1. I3Li6N in No. 164: HSE06+BSE binding energy E_bind of the lowest momentum-direct exciton 0.508 eV, lowest bright exciton energy 2.774 eV, n(589 nm) with excitonic effects 2.414
2. ordered Cd0.6Hg0.4Se in No. 160: DFT-LDA cell volume per atom 27.7 A^3/atom
3. Cs3CuF6 in P-1, at 4 GPa: GGA-PBEsol lowest ω_opt(Γ) (< 0 if imaginary) 46.56 cm^-1
4. AlCaIr2Ta in No. 119, same cell size and shape as CaZrIr2Al: r²SCAN mean density of states in a window of roughly ±0.2 eV centred on E_F 0.611 states/eV per atom, directionally averaged bare plasma frequency 3.509 eV, ω_p (basal plane) 3.405 eV, c-axis Drude plasma frequency 3.708 eV, bulk resistivity × MFP, directional mean 15.19 10⁻¹⁶ Ω m², in-plane ρ_0 × λ (⊥ c) 16.25 10⁻¹⁶ Ω m²
5. AgAl5Pd4 in No. 123: PET-OMat-S (machine-learned potential) (remark: without LO-TO splitting) highest Γ-point phonon frequency 311 cm^-1
6. half-Heusler IrNbSn: DFT-LDA electron band mass 0.22 m_0
7. AgGaZn2 in No. 160: SOGGA cell volume per atom 15.3 A^3/atom
8. Pd3Ir3GeSi2 in P-6: DFT-LDA (remark: doubtful: it includes the strain energy of another functional's geometry) heat of formation -0.47 eV/atom
9. NiRu2W in No. 123: HSE lowest ω_opt(Γ) (< 0 if imaginary) 103.8 cm^-1
10. I6MgV2 in No. 12: r2SCAN+D3(BJ) crystallographic density D_x 4.968 g/cm3, average nearest-neighbor distance ⟨d_NN⟩ 2.856 angstrom, lattice parameter a 15.31 angstrom, lattice parameter b 4.105 angstrom, unit cell dimension c 9.826 angstrom, conventional unit cell angle β 106.2 °
11. BrClCu in No. 10: PBEsol+DMFT largest long-lived d-shell local moment in the paramagnetic state 0.055 μ_B, largest instantaneous d-electron local moment 0.417 μ_B, mass enhancement factor 1.018
12. AlBCu2Se4 in No. 82, -1.5% strain applied along the [001] axis: HSE mean transverse strain ε_trans 0.584 %
13. BeHgCdTe3 in Imm2, on the lattice of BeHgZnTe3: revPBE0 computed direct band gap 2.262 eV
14. CuSnCl6 in R-3: GGA-PBEsol mean density of states in a window of roughly ±0.2 eV centred on E_F 0.617 states/eV per atom, spin polarisation near the Fermi level -94.45 %, largest atomic spin magnetic moment 0.483 μ_B
15. AlIn2P2Sb2Ti in No. 1: GGA-PBEsol mean density of states in a window of roughly ±0.2 eV centred on E_F 0.431 states/eV per atom, spin polarisation near the Fermi level 68.73 %, largest atomic spin magnetic moment 0.631 μ_B
16. BCoLaN in No. 129: GGA-PBEsol B_0 178 GPa
17. S5Ti4 in No. 87: MACE-MPA-0 (machine-learned potential) (remark: without LO-TO splitting) highest Γ-point phonon frequency 279 cm^-1
18. BCaPPt2 in No. 107: r2SCAN+rVV10 computed band gap E_g 0.00 eV
19. CGe2Sn3 in No. 119, -2% strain applied along the [001] axis: HSE lowest ω_opt(Γ) (< 0 if imaginary) 51.55 cm^-1
20. CuNi in No. 38: PBEsol+DMFT largest long-lived d-shell local moment in the paramagnetic state 0.276 μ_B, largest instantaneous d-electron local moment 1.003 μ_B, mass enhancement factor 2.073
21. Sr6SiGeO2 in Imm2, at 1.5 GPa: rev-vdW-DF2 (remark: doubtful: the cell isn't fully relaxed) cell volume per atom 25.2 A^3/atom
22. CuKO2Rb2 in No. 139: SevenNet-l3i5 (machine-learned potential) lowest ω_opt(Γ) (< 0 if imaginary) 62.65 cm^-1
23. C3Cd3Se in No. 187: HSE mean density of states in a window of roughly ±0.2 eV centred on E_F 0.211 states/eV per atom
24. AlAsB2P2 in No. 44, P = 2.5 GPa: PBE0 computed direct band gap 1.745 eV
25. Pt10CuNi in Imm2: HSE mean density of states in a window of roughly ±0.4 eV centred on E_F 0.682 states/eV per atom, spin polarisation near the Fermi level -46.19 %, largest atomic spin magnetic moment 1.500 μ_B
26. NbRu2 in No. 71: PET-OMat-S (machine-learned potential) cell volume per atom 15.4 A^3/atom
27. BiCsKRb in No. 216: LDA (VWN) (remark: doubtful: the gap is so narrow that the bands may be inverted) direction-averaged hole mass m_h (harmonic mean) 0.652 m_0
28. AlO4V in No. 13: CHGNet 0.3.0 (machine-learned potential) lowest ω_opt(Γ) (< 0 if imaginary) 140.0 cm^-1
29. PdIn2 in P4/mmm: AM05 cell volume per atom 20.8 A^3/atom
30. AuInTi in No. 194: r2SCAN+rVV10 mean density of states in a window of roughly ±0.2 eV centred on E_F 0.850 states/eV per atom
31. HgK2Se in No. 225: vdW-DF2 C44 9.61 GPa, Poisson's ratio (Hill) 0.280, longitudinal wave speed c_L in a polycrystal 2.837 km s⁻¹, transverse elastic wave velocity in the polycrystal 1.569 km s⁻¹, elastic Debye temperature θ_D 161.2 K
32. In4Ga2As3Sb3 in P3m1: PET-OMat-S (machine-learned potential) (remark: without LO-TO splitting) highest Γ-point phonon frequency 227 cm^-1